First-principles data

| formula | system | theory | remark | energy to split into supported clusters of 2 and 2 atoms [eV] |
|---|---|---|---|---|
| cluster of 4 Mg atoms on α-cristobalite SiO2(101) terminated by 2.4 OSi(CH3)3 and 2.4 OH groups per square nanometer | lowest form found, unreacted with the surface | rev-vdW-DF2 | the same calculation in r2SCAN+rVV10 missed its lab check; includes a change of depth between the clusters | 0.65 |
| Cu_4/Si(100)-(2×1) with each dimer capped by one NH2 and one H, all NH2 groups lying along one side of the row | lowest form found, unreacted with the surface | DFT-PBEsol | the same calculation in r2SCAN+rVV10 missed its lab check; an atom lies within the surface; includes a change of depth between the clusters; rests on an intact structure that is metastable against reacting with the surface | 0.92 |
| adsorbed Ti cluster of size n = 4 on Rh(111) | lowest form found, unreacted with the surface | r2SCAN+rVV10 | this method missed its lab check; rests on an intact structure that is metastable against reacting with the surface; the slab's magnetism may be an artefact | -0.51 |